NaLi2Sb [Fm-3m] by PET-OMat-S+D3(BJ) (machine-learned potential) => enthalpy of mixing ΔH_mix from the Fm-3m end members Li3Sb and Na3Sb -22.93 meV atom⁻¹